Computed values

At the r²SCAN level, Ni4Be3H (I-4m2) shows a magnetic moment per atom of 0.00 μB/atom.

At the r²SCAN level, LiRh2Al3 (P-3m1) shows a magnetic moment per atom of 0.00 μB/atom.

According to r²SCAN, TlSr4BiCu2O10 (I4/mmm) (remark: the magnetic order is undecided) has a magnetic moment per atom of 0.05 μB/atom.

At the rev-vdW-DF2 level, pilsenite (Bi4Te3) shows a magnetic moment per atom of 0.00 μB/atom.

According to GGA-PBE, LaBS3 (Pna21) has a magnetic moment per atom of 0.00 μB/atom.

According to r²SCAN, SrNiGe3 (I4mm) has a magnetic moment per atom of 0.00 μB/atom.

According to GGA-PBEsol, LaLuO2F2 (P2/c) has a magnetic moment per atom of 0.00 μB/atom.

According to r²SCAN+U, MnSiO4 (Cmmm) has a magnetic moment per atom of 0.00 μB/atom.

At the r²SCAN level, BaFe2N2 (I4/mmm) shows a magnetic moment per atom of 0.00 μB/atom.

At the r²SCAN level, NaMgBO3 (C2/m) shows a magnetic moment per atom of 0.00 μB/atom.

At the r²SCAN level, ordered YSe1.5S0.5 (Pc) shows a magnetic moment per atom of 0.00 μB/atom.

According to r²SCAN+rVV10, ZrIrBi (F-43m) has a magnetic moment per atom of 0.00 μB/atom.

At the r²SCAN level, Zr9O (C2/m) shows a magnetic moment per atom of 0.00 μB/atom.

At the r²SCAN level, Ir2Si (Pnma) shows a magnetic moment per atom of 0.00 μB/atom.

According to GGA-PBEsol, Ra3Pr4O9 (R3) (remark: 4f moments left out) has a magnetic moment per atom of 0.00 μB/atom.

At the GGA-PBE level, Pb2(SO4)F2 (C2/c) shows a magnetic moment per atom of 0.00 μB/atom.

According to r²SCAN, La4Ge3 (I-43d) has a magnetic moment per atom of 0.00 μB/atom.

At the r²SCAN+rVV10 level, Mn3CrS4 (I222) shows a magnetic moment per atom of 0.00 μB/atom.

According to r²SCAN, MgTiTe2 (P-3m1) (remark: the magnetic order is undecided) has a magnetic moment per atom of 0.00 μB/atom.

At the r²SCAN+D4 level, PH5Cl4 (C2/m) shows a magnetic moment per atom of 0.00 μB/atom.

At the r²SCAN level, NaZnPO4 (P21/c) shows a magnetic moment per atom of 0.00 μB/atom.

According to GGA-PBE, FeF4 (R-3) has a magnetic moment per atom of 0.00 μB/atom.

According to r²SCAN, Ba2ZnI4F2 (P-4m2) has a magnetic moment per atom of 0.00 μB/atom.

At the r²SCAN+rVV10 level, ordered AsSe0.5S0.5 (P1) shows a magnetic moment per atom of 0.00 μB/atom.